r²SCAN shifted to the HSE06 gap gives NaSc(CN2)2 (Pbcn) an a-axis refractive index at 589 nm of 2.51, a nb(589 nm) of 1.78 and a nc(589 nm) of 1.77.